Simulation summary

Zn/O co-substituted wurtzite Al0.75Sc0.25N (8.33% of cation sites Zn, 8.33% of anion sites O), unstressed, disorder represented by a single Al32Sc12Zn4N44O4 quasirandom cell | HSE06 | κ⊥ (static, perpendicular to c, fixed strain): 9.05 | static dielectric constant along c at fixed strain: 12.55